First-principles data

crystal, symmetry, system, method, remark, result
Nb2Au, C2/m, -, PET-OMat-S (machine-learned potential), -, cell volume per atom 18.1 Å³/atom
In3Ga4P6As, Cm, -, GGA-PBEsol, -, calculated Eg 0.89 eV
Ca2Fe2Cu, Immm, -, SevenNet-l3i5 (machine-learned potential), not the ground state; doubtful: it relaxed to a cell whose proportions differ from the given one's by over 8%; without LO-TO splitting, highest optical phonon frequency at Γ 287 cm⁻¹
AgRu7, Fm-3m, -, GGA-PBEsol, -, cell volume per atom 13.7 Å³/atom
C4H10N2S4, P21/c, +4.5% shear strain between [010] and [001], HSE06+D3(BJ), -, me* 1.24 mₑ
LaAuO2, Pnnm, -, mBJ, -, calculated Eg 3.17 eV
RuCo3Ag, R3m, at p = 4 GPa, GGA-PBEsol, -, DOS near EF (about ±0.2 eV) 1.155 states/eV per atom; spin polarization near EF -33.98 %; maximum spin magnetic moment on a single atom 1.673 Bohr magnetons
DyAuPd4, F-43m, -, HSE06, -, DOS near EF (about ±0.2 eV) 1.700 states/eV per atom; spin polarization near EF -69.29 %; maximum spin magnetic moment on a single atom 4.635 Bohr magnetons